With r2SCAN+rVV10, we obtain for the band of the O-H stretch of hydrogen-bonded OH bonded to Hf and Si (the lower in wavenumber of 2 such; one mode per cell) at the reacting site after the step O-H* + Hf(NMe2)4 → O-Hf(NMe2)3* + HNMe2 on 4H-SiC(0001), with one OH on each top Si atom (1.0 nm² cell) (remark: an idealized termination; the product may have lower forms) a mean bond length ⟨r⟩ of the stretching bonds of 0.983 Å, a longitudinal interatomic force constant (Cartesian IFC) of the bond of 40.2 eV/Å² and a H···O H-bond distance of 1.96 Å.